Computed values

At the r²SCAN level, orthorhombic HfSi₆C₇ in Imm2, orthorhombic shows a lattice constant a of 3.133 Å, a lattice constant b of 22.37 Å, a lattice constant c of 4.405 Å, a density of 4.637 g/cm³, a mean distance to the nearest neighbour of 1.898 Å and a mean distance from Si to its 4 nearest neighbours of 1.899 Å.
At the optB88-vdW level, a neutral Si interstitial in TiSi3O8 in C2 (24-atom cell) shows a calculated widest gap near the Fermi level of 2.363 eV and a calculated gap between filled and empty levels of 1.159 eV.
At the HSE level, a (101̄0)-oriented film of Sr-Ca-Ag compound Sr₂CaAg₆ (~7 Å thick ({11-20} of the parent hexagonal lattice)) shows a calculated band gap of 0.0 eV.
According to r2SCAN+SOC, the (110) surface of CaPtAl4 in Cmcm (8.1 Å film) has a surface energy of 1.3 J/m2.
According to MACE-MPA-0+D3(BJ) (machine-learned potential), SnLa2PbO6 in R3 has a bulk modulus of 77 GPa.
At the r²SCAN level, a (112̄0) slab of rhombohedral HfZrCS in R3m, rhombohedral (10.1-Å-thick slab) shows a mean distance to the nearest neighbour of 2.298 Å, a distance between the film's outermost nuclei of 8.954 Å and a shortest distance between two atoms of 2.130 Å.
According to r2SCAN+rVV10, the (001) surface of ScVO3 in Pnma (5.0 Å film) has a net magnetic moment of 0.4 μB/atom.
According to HSE, a (101̄0) slab of hexagonal magnesium scandium boride MgSc₂B₆ in P6/mmm, hexagonal (18.6-Å-thick slab) has a calculated band gap of 0.0 eV.
According to rVV10, an atomically thin sheet of monoclinic indium(III) telluride in C2/m, monoclinic (2 monolayers) has an ionization energy of 5.0 eV.
At the HSE03+SOC level, a (100) slab of orthorhombic calcium magnesium germanide CaMgGe in Pnma, orthorhombic (11.1-Å-thick slab) shows an ionization energy of 2.1 eV.
According to HSEsol, tetragonal scandium hafnium germanide Sc₂HfGe₂ in P4/mbm, tetragonal has a calculated band gap of 0.0 eV.
According to BEEF-vdW, tin replacing bismuth in double perovskite Bi₂MnNiO₆ in P2₁/c, monoclinic (1 out of 8) (remark: doubtful: it includes the strain energy of another functional's geometry) has a substitution energy of 0.3 eV.